* amorphous In-Zn oxide (In:Zn = 5:1), In atom (bonded to 6 O; 3.88 Å from the defect) at interstitial H (charge -1; as H on metal; nearest metals In at 1.9 Å, In at 2.0 Å, In at 2.2 Å, In at 3.2 Å and Zn at 3.3 Å): LAK on r²SCAN geometries (remark: such values missed their lab check, which had only other elements; a learned potential made the glass; usually not the lowest form at this charge) quadrupole coupling C_Q of ¹¹⁵In 145 MHz